First-principles data

crystal  case  method  remark  result
bare RuAl(110)  ordered monolayer of the thiol C12H26S (R-SH → RS* + ½ H2, R = dodecyl), 3.99 molecules per nm², 1 per cell  BEEF-vdW on rev-vdW-DF2 geometries  not checked against measurements; r2SCAN+rVV10's magnetism here may be an artefact  reaction energy per molecule (from the uncoated surface and the gas, negative if favourable) -2.59 eV; work function of the uncoated surface 4.91 eV
bare ZrN(100)  ordered monolayer of the amine C4H11N (R-NH2 → RNH2*, R = butyl), 4.77 molecules per nm², 1 per cell  rev-vdW-DF2  not checked against measurements  reaction energy per molecule (from the uncoated surface and the gas, negative if favourable) -1.18 eV; reaction energy per area (from the uncoated surface and the gas, negative if favourable) -5.6 eV/nm²; work function of the uncoated surface 2.73 eV
hydroxylated rutile SnO2(110), with 4.7 terminal OH and 4.7 bridging OH per nm²  ordered monolayer of the silanetriol C18H40O3Si (O-H* + R-Si(OH)3 → O-Si(OH)2R* + H2O, R = octadecyl), 3.11 molecules per square nanometre, with 2 in the computational cell  r²SCAN+rVV10 on rev-vdW-DF2 geometries  not checked against measurements; sensitive to the slab's thickness; the silanes aren't cross-linked  reaction energy per molecule (from the uncoated surface and the gas, negative if favourable) -1.97 eV
bare monoclinic ZrO2(-111)  ordered monolayer of the thiol C11H24OS (R-SH → RS* + H*, R = 11-hydroxyundecyl, H* on a surface anion), 2.25 molecules per nm², 1 per cell  optB88-vdW on rev-vdW-DF2 geometries  not checked against measurements  reaction energy per molecule (from the uncoated surface and the gas, negative if favourable) -2.77 eV
bare wurtzite ZnO(10-10)  ordered monolayer of the carboxylic acid C12H24O2 (R-COOH → RCOO* + H*, R = undecyl, H* on a surface anion), 3.98 molecules per nm², 2 per cell  rev-vdW-DF2  not checked against measurements  reaction energy per molecule (from the uncoated surface and the gas, negative if favourable) -2.88 eV; reaction energy per area (from the uncoated surface and the gas, negative if favourable) -11.5 eV/nm²
bare Ni(111) surface  ordered monolayer of the phosphonic acid C18H39O3P (R-PO(OH)2 → RPO3* + H2, R = octadecyl), 4.81 molecules per square nanometre, with 1 in the computational cell  BEEF-vdW on rev-vdW-DF2 geometries  not checked against measurements  reaction energy per molecule (from the uncoated surface and the gas, negative if favourable) -1.16 eV; work function of the uncoated surface 5.28 eV
bare Ag(111) surface  ordered monolayer of the alkyne C12H5F17 (R-C≡CH → RCC* + ½ H2, R = 1H,1H,2H,2H-perfluorodecyl), 3.47 molecules per square nanometre, with 1 in the computational cell  BEEF-vdW on rev-vdW-DF2 geometries  not checked against measurements  reaction energy per molecule (from the uncoated surface and the gas, negative if favourable) -0.58 eV; work function of the uncoated surface 4.63 eV
4H-SiC(0001), with one OH on each top Si atom  ordered monolayer of the aminosilane C10H16F9NSi (O-H* + R-SiMe2(NMe2) → O-SiMe2R* + HNMe2, R = 1H,1H,2H,2H-perfluorohexyl), 3.05 molecules per nm², 1 per cell  optB88-vdW on rev-vdW-DF2 geometries  not checked against measurements; on the hexagonally stacked one of this polytype's two terraces  reaction energy per molecule (from the uncoated surface and the gas, negative if favourable) -0.92 eV
bare (10-10)-oriented GaN surface  ordered monolayer of the amine C12H27N (R-NH2 → RNH2*, R = dodecyl), 2.43 molecules per square nanometre, with 2 in the computational cell  rev-vdW-DF2  not checked against measurements; protons moved, so the layer isn't quite the equation's product  reaction energy per molecule (from the uncoated surface and the gas, negative if favourable) -2.76 eV; reaction energy per area (from the uncoated surface and the gas, negative if favourable) -6.7 eV/nm²
bare Cu(110)  ordered monolayer of the thiol C4H10S (R-SH → RS* + ½ H2, R = butyl), 4.46 molecules per nm², 2 per cell  r²SCAN+rVV10 on rev-vdW-DF2 geometries  not checked against measurements; without the metal adatoms that real thiolates bind; a thicker slab binds a little more weakly  reaction energy per molecule (from the uncoated surface and the gas, negative if favourable) -2.03 eV
bare Ru(10-10)  ordered monolayer of the phosphonic acid C4H11O3P (R-PO(OH)2 → RPO3H* + ½ H2, R = butyl), 3.49 molecules per nm², 2 per cell  BEEF-vdW on rev-vdW-DF2 geometries  not checked against measurements  reaction energy per molecule (from the uncoated surface and the gas, negative if favourable) -2.17 eV; work function of the uncoated surface 4.96 eV
pristine (1-102) face of the α polymorph of Al2O3  ordered monolayer of the thiol C10H5F17S (R-SH → RS* + H*, R = 1H,1H,2H,2H-perfluorodecyl, H* on a surface anion), 2.05 molecules per square nanometre, with 1 in the computational cell  rev-vdW-DF2  not checked against measurements  reaction energy per molecule (from the uncoated surface and the gas, negative if favourable) -2.25 eV; reaction energy per area (from the uncoated surface and the gas, negative if favourable) -4.6 eV/nm²